Calculated properties

At the TM level, Nb2AlC MAX phase (space group P63/mmc, No. 194) shows a ΔHf of -0.61 eV per atom.
At the DFT (PBEsol) level, Ti4NiPt3Ge4 (space group P-43m, No. 215) shows a ΔHf of -0.84 eV per atom.
According to DFT (PBEsol), BaScAu2 (space group P4/mmm, No. 123) has a ΔHf of -0.68 eV per atom.
According to PET-MAD-S 1.6 (machine-learned potential), CaAgN (space group P42/mmc, No. 131) has a ΔHf of -0.37 eV per atom.
At the MS-PBEl level, TiTaAl6 (space group P4/mmm) shows a ΔHf of -0.36 eV per atom.
At the r2SCAN meta-GGA level, Ge6S2Se3Te (space group P2/m, No. 10) shows a ΔHf of -0.10 eV per atom.
At the HSE06 hybrid DFT level, LiCu2VS4 (space group P-42m, No. 111) shows a ΔHf of -0.90 eV per atom.
According to DFT-LDA, Fe3InAl2 (space group P4/mmm) (remark: doubtful: it relaxed to a cell whose proportions differ from the given one's by over 8%) has a ΔHf of -0.19 eV per atom.
Measurements on BaO2 (I4/mmm) find a formation enthalpy of -151.9 kcal/mol (single crystal, 298 K). At the HSE06 hybrid DFT level, tetragonal barium dioxide (space group I4/mmm, No. 139) (remark: doubtful: it includes the strain energy of another functional's geometry) shows a ΔHf of -1.91 eV per atom.
At the DFT-LDA level, FrTl2TaO4 (space group I-42m, No. 121) shows a ΔHf of -1.97 eV per atom.
According to HSE06 hybrid DFT, Sn4GeSe5 (space group R-3m, No. 166) (remark: doubtful: it includes the strain energy of another functional's geometry) has a ΔHf of -0.33 eV per atom.
According to HSE06 hybrid DFT, Ga2Al2AsSb3 (space group P3m1, No. 156) (remark: doubtful: it includes the strain energy of another functional's geometry) has a ΔHf of -0.28 eV per atom.